DFT results

At the ωB97M-V//r²SCAN+rVV10 level, the ligand transfer F* + Si(CH3)4 → CH3* + SiF(CH3)3, which hands CH3 to a top Hf atom (originally bonded to 5 F and 3 O) on F-terminated m-HfO$_2$($\bar{1}$11) (18.3 F nm⁻²) (simulation cell with a 1.31 nm² cross-section parallel to the surface) (remark: not checked against measurements; other bonds change too; the product has a lower form; the starting site has a lower form; the surface is metastable, as it has a lower form) shows a reaction energy at infinite separation of both reactants and products of 1.51 eV and an E$_{des}$(product) of 1.39 eV.
According to r²SCAN, an osmium-for-zirconium substitution in baddeleyite (zirconium dioxide) (net magnetization 3 μB (q = +1), 2 μB (q = 0)) has a configuration coordinate displacement ΔQ for the +1/0 transition of 1.33 amu^½ Å and a largest atomic displacement between the +1 and 0 charge states of 0.13 angstrom.
According to r²SCAN+rVV10, the reaction GaCl3(g) → GaCl2* + Cl* (dissociative adsorption; GaCl2 goes to the Ge atom and Cl to the Si atom) at the two atoms of one dimer (bare Si and bare Ge) on otherwise hydrogen-terminated Si(001) 2x1 surface (cell cross-section 2.36 nm² parallel to the surface) (remark: not checked against measurements) has an energy change on going from the separated reactants to the product of -2.63 eV.
According to PBEsol, randomly placed Si atoms on Ru sites in ruthenium (space group P6$_3$/mmc) (3.1 defects per 100 lattice sites) has a d$_{min}$(Si–Si) of 2.75 angstrom, a closest Si···Ru contact of 2.56 angstrom and a d$_{min}$(Ru–Ru) of 2.59 angstrom.
According to transition-state theory on r²SCAN+rVV10, the reaction Ru(tmm)(CO)3 → Ru(tmm)(CO)2* + CO (Ru(tmm)(CO)3 = tricarbonyl(trimethylenemethane)ruthenium) on amorphous WO$_3$ surface bearing 4.1 OH groups per square nanometer, a model of the native oxide on W metal (surface cell area 1.46 nm², p = 10 Pa) (remark: this method missed its lab check on sticking probabilities; one patch of a glass that a learned potential made; with estimated vibrations) has a log₁₀ of the Arrhenius prefactor for the surface reaction starting from the adsorbed state, in s⁻¹, at 250 °C of 12.6 and a decadic logarithm of the rate coefficient in s⁻¹ for reaction out of the adsorbed state at 250 °C of -2.8.
At the ωB97M-V//r²SCAN+rVV10 level, SiMeCl3 adsorbed on Si(100)-(2×1), with one H on each dimer atom (molecular adsorbate, areal density 0.85 nm⁻²) (remark: not checked against measurements) shows a ΔE$_{ads}$ (negative means binding) of -0.42 eV.
According to HSE06, an iridium-for-silicon substitution in low quartz (silica) (most stable geometry for each charge state) (remark: the supercell may bias an open shell's anisotropy; not checked against measurements) has a linear strain dependence of the formation energy under in-plane biaxial tension on (001), defect charge -1, Fermi level pinned at the valence band edge of 17 meV/%, a rate of change of the formation energy with uniaxial-stress tensile strain along [100], q = -1, Fermi energy at the valence band edge, lowest value over orientations of -53 meV/% and a max. dE_f/dε over orientations (uniaxial stress ∥ [100], tensile ε > 0, q = -1, E$_F$ = E$_{VBM}$) of 42 meV/%.
At the B3LYP-D4/C-PCM level, the third intermediate in the aqueous cleavage of the Si-O bond of Si(OH)F2-OSiH3 (a cluster model of SiO2) by two HF (3 further explicit waters, etchant at 1 mol/L, its parts already together, associative path; at this point: adduct) (remark: a structure keeps a stray imaginary mode) shows a r(Si–O_leaving) of 1.661 angstrom.
According to RPBE//r²SCAN+rVV10, the reaction C6H6N* + H2O → aniline + OH* at a full inhibitor layer of aniline (bound by aniline → C6H6N* + ½ H2; 2.6 per nm²) on bare (110) face of molybdenum (cell footprint 1.54 nm²) (remark: r2SCAN+rVV10 missed its lab check on layers' densities and losses) has an activation barrier from the adsorbed state of 1.78 eV, a transition-state level, with the zero of energy at the separated reactants of 1.77 eV, a ΔE, separated reactants → adsorbed products of 1.39 eV, a reaction energy including product desorption, relative to the separated reactants of -0.03 eV, an annealed-surface reaction energy, separated reactants to separated products of -0.50 eV and an energy of desorption of the volatile product of -1.43 eV.
At the r²SCAN level, an O atom (bonded to 1 In, 1 Ga and 1 Zn; 3.92 Å from the defect) at interstitial H (charge -1; as a hydroxyl; nearest metals In at 2.6 Å, In at 2.7 Å, In at 3.0 Å, In at 3.0 Å and In at 3.1 Å) in a-InGaZnO (In:Ga:Zn = 3:1:2) (remark: such values missed their lab check; a learned potential made the glass; the structure isn't a minimum in HSE06; it may ionize in a larger cell; metals trap two of the electrons, and in HSE06 such forms are almost never as stable as charge +1; includes a lasting rearrangement of the glass) shows a ¹⁷O C_Q of 5.90 MHz and a η (EFG) of 0.44.
At the HSE06 on r²SCAN geometries level, a Zn atom (bonded to 4 O; 2.60 Å from the defect) at interstitial H (charge +1; as a hydroxyl; nearest metals Zn at 2.6 Å, Zn at 2.6 Å and In at 3.1 Å) in a-InGaZnO$_4$ at a low density of 4.75 g/cm³ (remark: such values missed their lab check; a learned potential made the glass; the sign means little, as η is near 1) shows a nuclear quadrupole coupling constant C_Q of ⁶⁷Zn of -15.5 MHz.
According to HSE06 + Boltzmann transport with a constant mean free path, Cu$_8$BaAs$_4$ (space group I4/m) (r2SCAN lattice parameters and atomic positions) (remark: the same calculation in r2SCAN missed its lab check; so anisotropic that a polycrystal's value can lie far from the mean) has a low-field ordinary Hall constant at 295 K for a field applied along the a direction (positive if hole-like) of 4.76 ×10⁻¹⁰ m³/C, a weak-field ordinary Hall constant at 295 K for a c-axis field (positive if hole-like) of 3.46 ×10⁻¹⁰ m³/C and an ordinary Hall coefficient R$_0$ in the weak-field limit at 295 K, averaged over directions (negative for electron-like carriers) of 4.33 ×10⁻¹⁰ m³/C.
At the HSE06 on r²SCAN+rVV10 geometries level, rutile TiO2 with 2 Ga for Ti and 1 O vacancy in 8 formula units (lowest arrangement found, (110) film clamped to the lattice of IrO2, space group P1) (remark: not checked against measurements; for one orientation of the dopants) shows a computed VBM–CBM gap of 3.63 eV.
According to harmonic transition-state theory on optB88-vdW//rev-vdW-DF2, CH$_2$CH* → CH$_2$* + CH* on Si-terminated PtSi(011) (b < a < c) (remark: the same calculation in rev-vdW-DF2 missed its lab check on barriers; the surface itself rearranges) has a log10 of the reverse rate constant in s⁻¹ at 300 °C, per site at unit coverages of 6.2.
At the LAK on r²SCAN geometries level, a Ga atom (bonded to 6 O; to 5 O without the defect; 2.38 Å from the defect) at interstitial H (charge -1; as a hydroxyl; nearest metals Ga at 2.4 Å, Ga at 2.4 Å, In at 2.5 Å, In at 2.6 Å and Ga at 3.0 Å) in amorphous indium-gallium oxide (1:5 In:Ga) (remark: such values missed their lab check; a learned potential made the glass; metals trap two of the electrons, and in HSE06 such forms are almost never as stable as charge +1) shows a C_Q (e²qQ/h) of ⁷¹Ga of -15.3 MHz.
According to scalar-relativistic r²SCAN, a free pair of neutral manganese and copper atoms (lowest state identified, spin-unrestricted SCF) has a S² expectation value at an internuclear distance of 0.25 Å of 2.01, a S² expectation value at an internuclear distance of 0.3 Å of 2.04, a S² expectation value at an internuclear distance of 0.35 Å of 2.01, a S² expectation value at an internuclear distance of 0.4 Å of 2.02, a S² expectation value at an internuclear distance of 0.45 Å of 2.01 and a S² expectation value at an internuclear distance of 0.5 Å of 2.49.